First-principles data

Q: What does r²SCAN-D4//ωB97X-D3(BJ) give for AlH2⁻ formation by dissociative electron capture in gaseous AlH2(vinyl) with loss of a C2H3 radical (remark: not checked against measurements)?
A: The thermodynamic energy threshold E_thr at 0 K is 2.66 eV.

Q: What does B2GP-PLYP-D3(BJ)//ωB97X-D3(BJ) give for the gas-phase dissociative electron attachment e⁻ + Si(NMe2) → Si + NMe2⁻ (remark: not checked against measurements)?
A: The thermodynamic energy threshold E_thr at 0 K is 3.47 eV.